{"compound": "La2O3 glass", "system": "reaction La-O + HCl → La-Cl + H-O of one molecule with one La-O bond, site: 2.41 Å La–O bond (typical), attacked La CN 6 (O), leaving O with 4 La neighbours at 95°, 98° and 110° to the bond, end point of the reaction", "method": "r²SCAN+rVV10", "remark": "a learned potential made the glass; other bonds change too; the molecule falls apart with no barrier; the attacked bond doesn't fully break", "Bader effective charge of the La being attacked [e]": 2.08, "Bader charge on the leaving O atom [e]": -1.37, "Bader charge of the chlorine from the molecule [e]": -0.77, "atoms-in-molecules (AIM) net charge of the transferred hydrogen [e]": 0.59}
{"compound": "La2Si2O7 glass", "system": "reaction La-O + NH3 → La-NH2 + H-O of one molecule with one La-O bond, a single representative La–O bond, 2.64 Å, whose attacked La has 8 O nearest neighbours and whose leaving O has 1 Si and 3 La at angles of 94°, 98° and 113° to it, after the reaction step", "method": "r²SCAN+rVV10", "remark": "a learned potential made the glass; other bonds change too; the attacked bond doesn't fully break", "Bader effective charge of the La being attacked [e]": 2.21, "Bader charge on the leaving O atom [e]": -1.52, "Bader charge of the nitrogen from the molecule [e]": -1.45, "atoms-in-molecules (AIM) net charge of the transferred hydrogen [e]": 0.66}
{"compound": "La2Hf2O7 glass", "system": "reaction La-O + NH3 → La-NH2 + H-O of one molecule with one La-O bond, at one 2.41 Å bond picked for a low transition state and for a low product, with the attacked La bonded to 6 O, and the leaving O to 1 Hf and 2 La at angles of 86° and 117° to the bond, before the molecule comes", "method": "r²SCAN+rVV10", "remark": "a learned potential made the glass", "Bader effective charge of the La being attacked [e]": 2.13, "Bader charge on the leaving O atom [e]": -1.35}